Computed values

compound; system; theory; remark; result
model SiOCH: methylated a-SiO2, 2.8 Si-CH3 nm⁻², 1.4 OH nm⁻²; "reaction O-H* + RuCpEt(CO)2 → O-Ru(C5H5)(CO)2* + C2H6 (RuCpEt(CO)2 = dicarbonyl(cyclopentadienyl)(ethyl)ruthenium) at a full inhibitor layer of acetic acid (bound by AcOH + OH* → C2H3O2* + H2O; 0.7 per nm²), 10 Pa gas pressure, 1.45 nm² cell"; transition-state theory on optB88-vdW//r2SCAN+rVV10; "not checked against measurements; one patch of a glass that a learned potential made; the slab may have a lower form; with estimated vibrations"; "log10 of the net rate per site in s⁻¹, ignoring competing reactions (150 °C) -18.4; log10 of the net rate per site in s⁻¹, ignoring competing reactions (250 °C) -15.2; log10 of the net rate per site in s⁻¹, ignoring competing reactions (350 °C) -12.9"
amorphous Si3N4 with surface densities of 4.3 NH2 and 4.3 NH per nm²; "reaction CHO2* + H* → H2 + CO2* at a full inhibitor layer of HCOOH (bound by HCOOH + NH2* → CHO2* + NH3; 4.3 per nm²), in-plane cell area 1.16 nm²"; transition-state theory on optB88-vdW//r2SCAN+rVV10; "r2SCAN+rVV10 missed its lab check on layers' densities and losses; its edge-sharing tetrahedra may be unusually reactive; one patch of a glass that a learned potential made; the loss may only thin the layer; the slab has a lower form"; "log10 of the net rate per site in s⁻¹, ignoring competing reactions (150 °C) -25.7; log10 of the net rate per site in s⁻¹, ignoring competing reactions (250 °C) -18.2; log10 of the net rate per site in s⁻¹, ignoring competing reactions (350 °C) -13.1; log10 of the net rate per site in s⁻¹, ignoring competing reactions (450 °C) -9.4"
bare Ru(0001); "reaction [C5H5N]* + Ru(tmm)(CO)3 → [C5H5N]Ru(tmm)(CO)2* + CO (Ru(tmm)(CO)3 = tricarbonyl(trimethylenemethane)ruthenium) at a full inhibitor layer of pyridine (bound by pyridine → pyridine*; 2.5 per nm²), 1.57 nm² cell, gas at 10 Pa"; transition-state theory on optB88-vdW//r2SCAN+rVV10; "not checked against measurements; an unconfirmed saddle; with estimated vibrations"; "log10 of the net rate per site in s⁻¹, ignoring competing reactions (150 °C) -13.3; log10 of the net rate per site in s⁻¹, ignoring competing reactions (250 °C) -11.0; log10 of the net rate per site in s⁻¹, ignoring competing reactions (350 °C) -9.4"